Relaxed structures from a DFT study of Ru(dmbd)(CO)3 adsorbed on Al/Ru-terminated RuAl(110)

They can include metastable forms and reference structures, such as a clean host or a free molecule. Learned potentials proposed many of the starting structures, and made any amorphous part.

A slab (Al56C9H10O3Ru57), relaxed in rev-vdW-DF2 with the first 56 atoms held:
135
Lattice="14.6617 0 0 -4.8872 12.0953 0 0 0 25" pbc="T T F"
Al 3.665 0 6
Al 10.996 0 6
Ru 1.222 0.864 6
Ru 8.553 0.864 6
Al 6.109 1.728 6
Al 13.44 1.728 6
Ru 3.665 2.592 6
Ru 10.996 2.592 6
Al 1.222 3.456 6
Al 8.553 3.456 6
Ru -1.222 4.32 6
Ru 6.109 4.32 6
Al 3.665 5.184 6
Al 10.996 5.184 6
Ru 1.222 6.048 6
Ru 8.553 6.048 6
Al -1.222 6.912 6
Al 6.109 6.912 6
Ru 3.665 7.776 6
Ru 10.996 7.776 6
Al 1.222 8.639 6
Al 8.553 8.639 6
Ru -1.222 9.503 6
Ru 6.109 9.503 6
Al -3.665 10.367 6
Al 3.665 10.367 6
Ru 1.222 11.231 6
Ru 8.553 11.231 6
Al 0 0 8.116
Al 7.331 0 8.116
Ru 4.887 0.864 8.116
Ru 12.218 0.864 8.116
Al 2.444 1.728 8.116
Al 9.774 1.728 8.116
Ru 0 2.592 8.116
Ru 7.331 2.592 8.116
Al 4.887 3.456 8.116
Al 12.218 3.456 8.116
Ru 2.444 4.32 8.116
Ru 9.774 4.32 8.116
Al 0 5.184 8.116
Al 7.331 5.184 8.116
Ru -2.444 6.048 8.116
Ru 4.887 6.048 8.116
Al 2.444 6.912 8.116
Al 9.774 6.912 8.116
Ru 0 7.776 8.116
Ru 7.331 7.776 8.116
Al -2.444 8.639 8.116
Al 4.887 8.639 8.116
Ru 2.444 9.503 8.116
Ru 9.774 9.503 8.116
Al 0 10.367 8.116
Al 7.331 10.367 8.116
Ru -2.444 11.231 8.116
Ru 4.887 11.231 8.116
Al 10.99 -0.001 10.229
Ru 1.215 0.858 10.2
Ru 8.559 0.858 10.209
Al 6.086 1.724 10.229
Al 13.44 1.733 10.205
Ru 3.664 2.598 10.205
Ru 11.001 2.595 10.205
Al 1.215 3.466 10.197
Al 8.555 3.453 10.205
Ru -1.227 4.328 10.205
Ru 6.11 4.315 10.214
Al 3.666 5.19 10.197
Al 10.994 5.185 10.215
Ru 8.552 6.049 10.204
Ru 1.21 6.059 10.218
Al -1.217 6.93 10.229
Al 6.106 6.913 10.204
Ru 3.656 7.789 10.219
Ru 10.99 7.771 10.202
Al 1.218 8.635 10.217
Al 8.548 8.645 10.199
Ru -1.226 9.511 10.215
Ru 6.108 9.515 10.211
Al -3.666 10.365 10.206
Al 3.677 10.369 10.239
Ru 1.232 11.221 10.239
Ru 8.554 11.236 10.21
Al 3.675 0.016 10.256
Al 14.653 0.006 12.338
Al 7.287 0.113 12.254
Ru 12.23 0.883 12.295
Al 9.775 1.709 12.314
Al 2.407 1.776 12.258
Ru -0.007 2.607 12.293
Ru 7.316 2.641 12.289
Al 4.87 3.418 12.333
Al 12.214 3.462 12.341
Ru 2.44 4.331 12.29
Ru 9.776 4.308 12.303
Al 0.001 5.189 12.348
Al 7.354 5.207 12.347
Ru -2.439 6.042 12.298
Ru 4.908 5.996 12.3
Al 2.502 6.881 12.3
Al 9.794 6.9 12.333
Ru 7.362 7.78 12.292
Al -2.439 8.635 12.312
Al 4.934 8.559 12.292
Ru 9.768 9.496 12.289
Al -0.06 10.391 12.268
Al 7.332 10.378 12.34
Ru 0.066 7.808 12.405
Ru -2.463 11.239 12.362
Ru 4.877 11.201 12.401
Ru 4.766 0.842 12.514
Ru 2.519 9.471 12.54
C 0.891 9.13 13.883
C 3.421 10.532 13.999
C 3.3 0.443 14.189
H -2.345 11.654 14.215
Ru 1.412 11.114 14.398
H 2.692 1.311 14.51
O 0.534 8.141 14.556
O 4.479 10.726 14.594
H -1.821 9.769 14.852
C 7.223 0.6 14.976
C 4.362 0.222 15.201
H 4.947 2.328 15.325
O 7.828 1.468 15.447
C -1.368 9.965 15.834
C -0.304 11.034 15.831
C 4.683 1.488 15.982
H -0.976 9.017 16.22
H 3.769 1.771 16.534
H -2.18 10.304 16.501
C 0.913 10.809 16.542
H 5.48 1.356 16.72
H 1.074 9.804 16.939
H 1.422 11.599 17.091

A slab (Al56C9H10O3Ru57), relaxed in rev-vdW-DF2 with the first 56 atoms held:
135
Lattice="14.6617 0 0 -4.8872 12.0953 0 0 0 25" pbc="T T F"
Al 3.665 0 6
Al 10.996 0 6
Ru 1.222 0.864 6
Ru 8.553 0.864 6
Al 6.109 1.728 6
Al 13.44 1.728 6
Ru 3.665 2.592 6
Ru 10.996 2.592 6
Al 1.222 3.456 6
Al 8.553 3.456 6
Ru -1.222 4.32 6
Ru 6.109 4.32 6
Al 3.665 5.184 6
Al 10.996 5.184 6
Ru 1.222 6.048 6
Ru 8.553 6.048 6
Al -1.222 6.912 6
Al 6.109 6.912 6
Ru 3.665 7.776 6
Ru 10.996 7.776 6
Al 1.222 8.639 6
Al 8.553 8.639 6
Ru -1.222 9.503 6
Ru 6.109 9.503 6
Al -3.665 10.367 6
Al 3.665 10.367 6
Ru 1.222 11.231 6
Ru 8.553 11.231 6
Al 0 0 8.116
Al 7.331 0 8.116
Ru 4.887 0.864 8.116
Ru 12.218 0.864 8.116
Al 2.444 1.728 8.116
Al 9.774 1.728 8.116
Ru 0 2.592 8.116
Ru 7.331 2.592 8.116
Al 4.887 3.456 8.116
Al 12.218 3.456 8.116
Ru 2.444 4.32 8.116
Ru 9.774 4.32 8.116
Al 0 5.184 8.116
Al 7.331 5.184 8.116
Ru -2.444 6.048 8.116
Ru 4.887 6.048 8.116
Al 2.444 6.912 8.116
Al 9.774 6.912 8.116
Ru 0 7.776 8.116
Ru 7.331 7.776 8.116
Al -2.444 8.639 8.116
Al 4.887 8.639 8.116
Ru 2.444 9.503 8.116
Ru 9.774 9.503 8.116
Al 0 10.367 8.116
Al 7.331 10.367 8.116
Ru -2.444 11.231 8.116
Ru 4.887 11.231 8.116
Ru 1.231 0.861 10.211
Ru 8.554 0.864 10.207
Al 6.113 1.729 10.206
Al 13.436 1.727 10.2
Ru 3.668 2.589 10.207
Ru 10.989 2.592 10.214
Al 1.217 3.454 10.201
Al 8.553 3.462 10.221
Ru -1.24 4.327 10.216
Ru 6.099 4.312 10.195
Al 3.661 5.186 10.203
Al 10.981 5.175 10.207
Ru 1.224 6.061 10.207
Ru 8.561 6.054 10.214
Al -1.214 6.909 10.246
Al 6.114 6.912 10.214
Ru 3.669 7.78 10.207
Ru 11.007 7.781 10.237
Al 1.22 8.644 10.216
Al 8.539 8.628 10.204
Ru -1.216 9.507 10.212
Ru 6.11 9.5 10.217
Al -3.664 10.373 10.246
Al 3.671 10.368 10.206
Ru 1.229 11.237 10.214
Ru 8.554 11.211 10.217
Al -1.223 12.087 10.214
Al 6.114 12.093 10.201
Al 7.337 0.002 12.339
Al 14.606 0.027 12.282
Ru 4.896 0.866 12.286
Ru 12.194 0.87 12.3
Al 9.756 1.736 12.335
Al 2.448 1.75 12.346
Ru -0.008 2.578 12.297
Ru 7.313 2.584 12.303
Al 4.886 3.451 12.341
Al 12.219 3.466 12.332
Ru 2.455 4.319 12.29
Ru 9.784 4.32 12.334
Al 0.026 5.128 12.277
Al 7.326 5.174 12.269
Ru 4.884 6.031 12.294
Al 2.47 6.912 12.337
Ru 7.328 7.786 12.328
Al 4.889 8.633 12.338
Al -2.38 8.681 12.272
Ru 2.459 9.514 12.293
Al -0.006 10.362 12.33
Al 7.339 10.365 12.342
Ru 4.893 11.241 12.298
Al 9.794 6.92 12.357
Ru 0.036 7.753 12.383
Ru 9.813 9.518 12.446
Ru -2.459 11.266 12.384
Ru -2.401 6.077 12.451
C -1.509 7.031 13.888
C -3.664 10.044 13.888
H 9.164 4.802 14.394
O -0.427 7.102 14.5
H 7.6 8.008 14.512
O -3.245 11.043 14.501
Ru 11.239 7.936 14.63
H 7.578 6.23 14.888
H 10.698 4.216 15.155
C 9.802 4.828 15.314
C 7.846 7.221 15.272
C -2.099 8.905 15.584
C 10.178 6.219 15.738
C 9.281 7.331 15.698
H 9.186 9.475 15.938
H 9.198 4.342 16.101
H 12.238 5.686 16.128
H 7.186 7.436 16.129
C 9.801 8.595 16.145
O -1.334 9.45 16.245
C 11.492 6.475 16.255
H 10.343 8.655 17.092
H 11.61 7.05 17.176

A slab (Al56C9H10O3Ru57), relaxed in rev-vdW-DF2 with the first 56 atoms held:
135
Lattice="14.6617 0 0 -4.8872 12.0953 0 0 0 25" pbc="T T F"
Al 3.665 0 6
Al 10.996 0 6
Ru 1.222 0.864 6
Ru 8.553 0.864 6
Al 6.109 1.728 6
Al 13.44 1.728 6
Ru 3.665 2.592 6
Ru 10.996 2.592 6
Al 1.222 3.456 6
Al 8.553 3.456 6
Ru -1.222 4.32 6
Ru 6.109 4.32 6
Al 3.665 5.184 6
Al 10.996 5.184 6
Ru 1.222 6.048 6
Ru 8.553 6.048 6
Al -1.222 6.912 6
Al 6.109 6.912 6
Ru 3.665 7.776 6
Ru 10.996 7.776 6
Al 1.222 8.639 6
Al 8.553 8.639 6
Ru -1.222 9.503 6
Ru 6.109 9.503 6
Al -3.665 10.367 6
Al 3.665 10.367 6
Ru 1.222 11.231 6
Ru 8.553 11.231 6
Al 0 0 8.116
Al 7.331 0 8.116
Ru 4.887 0.864 8.116
Ru 12.218 0.864 8.116
Al 2.444 1.728 8.116
Al 9.774 1.728 8.116
Ru 0 2.592 8.116
Ru 7.331 2.592 8.116
Al 4.887 3.456 8.116
Al 12.218 3.456 8.116
Ru 2.444 4.32 8.116
Ru 9.774 4.32 8.116
Al 0 5.184 8.116
Al 7.331 5.184 8.116
Ru -2.444 6.048 8.116
Ru 4.887 6.048 8.116
Al 2.444 6.912 8.116
Al 9.774 6.912 8.116
Ru 0 7.776 8.116
Ru 7.331 7.776 8.116
Al -2.444 8.639 8.116
Al 4.887 8.639 8.116
Ru 2.444 9.503 8.116
Ru 9.774 9.503 8.116
Al 0 10.367 8.116
Al 7.331 10.367 8.116
Ru -2.444 11.231 8.116
Ru 4.887 11.231 8.116
Al 3.698 0.018 10.225
Ru 1.241 0.85 10.226
Ru 8.55 0.873 10.206
Al 6.098 1.72 10.194
Al 13.451 1.736 10.225
Ru 3.653 2.612 10.206
Ru 10.992 2.575 10.207
Al 1.187 3.443 10.236
Al 8.55 3.459 10.22
Ru -1.237 4.32 10.213
Ru 6.112 4.32 10.201
Al 3.679 5.2 10.207
Al 10.976 5.17 10.21
Ru 1.227 6.038 10.201
Ru 8.545 6.056 10.216
Al -1.221 6.922 10.193
Al 6.105 6.906 10.206
Ru 3.67 7.788 10.206
Ru 10.992 7.764 10.203
Al 1.219 8.631 10.201
Al 8.576 8.651 10.232
Ru 6.116 9.493 10.206
Al -3.678 10.342 10.233
Al 3.679 10.386 10.186
Ru 8.541 11.228 10.195
Al 6.097 12.082 10.195
Ru -1.22 9.538 10.268
Ru 1.224 11.226 10.257
Al 14.601 0.035 12.233
Ru 12.153 0.832 12.277
Al 9.725 1.748 12.345
Al 2.404 1.824 12.26
Ru 7.261 2.554 12.29
Al 12.162 3.441 12.336
Al 4.861 3.493 12.332
Ru 9.753 4.325 12.32
Ru 2.436 4.39 12.278
Al -0.021 5.146 12.322
Al 7.32 5.144 12.35
Ru 12.215 6.033 12.281
Ru 4.908 6.055 12.316
Ru 0.034 7.669 12.286
Ru 7.362 7.738 12.291
Al -2.421 8.589 12.294
Al 4.979 8.623 12.348
Ru 2.571 9.459 12.269
Al 7.353 10.334 12.333
Ru 4.892 11.222 12.304
Al 2.449 12.093 12.324
Ru 4.801 0.879 12.444
Ru -0.042 2.588 12.444
Al 2.482 6.92 12.357
Al 9.796 6.916 12.353
Ru 9.805 9.503 12.385
Al 0.162 10.197 12.377
Ru -2.454 11.202 12.458
C -0.737 11.674 13.811
C 1.035 1.916 14.133
C -3.445 11.073 14.13
O -0.095 10.637 14.241
Ru 2.649 0.693 14.638
O 0.248 2.622 14.733
O 10.41 10.37 14.698
H 4.099 3.087 15.4
H 5.964 1.611 15.639
C 3.415 2.372 15.863
H 0.89 12.016 16.174
C 3.985 1.151 16.342
H 2.553 2.83 16.349
C 5.473 0.956 16.374
C 1.672 0.468 16.579
C 3.054 0.12 16.727
H -0.512 10.487 16.672
H -3.946 11.758 16.678
H 1.304 1.447 16.888
H -2.22 10.128 17.028
C -1.409 10.852 17.186
H 5.846 1.233 17.374
H -1.197 10.882 18.268

A slab (Al56C9H10O3Ru57), relaxed in rev-vdW-DF2 with the first 56 atoms held:
135
Lattice="14.6617 0 0 -4.8872 12.0953 0 0 0 25" pbc="T T F"
Al 3.665 0 6
Al 10.996 0 6
Ru 1.222 0.864 6
Ru 8.553 0.864 6
Al 6.109 1.728 6
Al 13.44 1.728 6
Ru 3.665 2.592 6
Ru 10.996 2.592 6
Al 1.222 3.456 6
Al 8.553 3.456 6
Ru -1.222 4.32 6
Ru 6.109 4.32 6
Al 3.665 5.184 6
Al 10.996 5.184 6
Ru 1.222 6.048 6
Ru 8.553 6.048 6
Al -1.222 6.912 6
Al 6.109 6.912 6
Ru 3.665 7.776 6
Ru 10.996 7.776 6
Al 1.222 8.639 6
Al 8.553 8.639 6
Ru -1.222 9.503 6
Ru 6.109 9.503 6
Al -3.665 10.367 6
Al 3.665 10.367 6
Ru 1.222 11.231 6
Ru 8.553 11.231 6
Al 0 0 8.116
Al 7.331 0 8.116
Ru 4.887 0.864 8.116
Ru 12.218 0.864 8.116
Al 2.444 1.728 8.116
Al 9.774 1.728 8.116
Ru 0 2.592 8.116
Ru 7.331 2.592 8.116
Al 4.887 3.456 8.116
Al 12.218 3.456 8.116
Ru 2.444 4.32 8.116
Ru 9.774 4.32 8.116
Al 0 5.184 8.116
Al 7.331 5.184 8.116
Ru -2.444 6.048 8.116
Ru 4.887 6.048 8.116
Al 2.444 6.912 8.116
Al 9.774 6.912 8.116
Ru 0 7.776 8.116
Ru 7.331 7.776 8.116
Al -2.444 8.639 8.116
Al 4.887 8.639 8.116
Ru 2.444 9.503 8.116
Ru 9.774 9.503 8.116
Al 0 10.367 8.116
Al 7.331 10.367 8.116
Ru -2.444 11.231 8.116
Ru 4.887 11.231 8.116
Al 3.658 0.003 10.245
Al 10.998 0.007 10.2
Ru 1.206 0.849 10.189
Ru 8.557 0.872 10.201
Al 6.106 1.726 10.25
Al 13.441 1.731 10.205
Ru 3.667 2.582 10.238
Ru 11.004 2.6 10.198
Al 8.551 3.446 10.237
Al 1.215 3.452 10.198
Ru -1.224 4.325 10.21
Ru 6.131 4.307 10.207
Al 3.667 5.175 10.194
Al 10.996 5.184 10.207
Ru 1.214 6.048 10.198
Ru 8.559 6.044 10.212
Al -1.223 6.918 10.211
Al 6.121 6.91 10.189
Ru 3.675 7.764 10.211
Ru 10.992 7.771 10.207
Al 8.547 8.638 10.213
Al 1.249 8.663 10.244
Ru -1.216 9.506 10.219
Ru 6.108 9.514 10.204
Al -3.665 10.36 10.211
Ru 8.549 11.231 10.209
Ru 1.192 11.251 10.246
Al 3.639 10.348 10.253
Al 2.531 12.03 12.205
Al 14.643 0.014 12.34
Ru 12.22 0.869 12.293
Al 2.349 1.738 12.254
Al 9.778 1.758 12.299
Ru -0.023 2.613 12.298
Al 4.87 3.52 12.278
Al 12.208 3.459 12.34
Ru 9.791 4.34 12.303
Ru 2.402 4.36 12.283
Al 7.349 5.161 12.348
Ru 4.92 6.041 12.271
Ru 12.192 6.054 12.301
Al 2.45 6.904 12.295
Al 9.755 6.93 12.346
Ru 0.009 7.759 12.293
Ru 7.299 7.76 12.298
Al -2.434 8.631 12.333
Al 4.871 8.659 12.303
Ru 9.78 9.502 12.3
Al 7.356 10.343 12.343
Al -0.019 10.365 12.345
Ru -2.496 11.223 12.31
Ru 4.963 11.247 12.305
Ru 7.301 2.559 12.416
Al -0.032 5.204 12.35
Ru 2.457 9.45 12.507
Ru 4.809 0.961 12.652
C 6.501 1.103 13.979
C 3.929 1.604 14.174
C 3.358 8.672 14.427
Ru 1.367 11.227 14.365
H 4.762 10.957 14.466
O 6.961 2.09 14.578
H 3.191 7.595 14.597
H 4.441 8.841 14.587
O 3.525 1.961 15.209
C -0.307 11.043 15.203
C 2.532 9.479 15.34
H 9.292 0.298 15.488
H 0.957 8.002 15.516
C 4.376 11.296 15.46
O -1.323 10.91 15.749
C 2.996 10.777 15.768
C 1.554 8.66 16.166
H 5.099 10.914 16.204
C 2.081 11.63 16.445
H 7.28 0.561 16.648
H 0.862 9.257 16.769
H 2.133 8.017 16.853
H 1.342 11.232 17.139
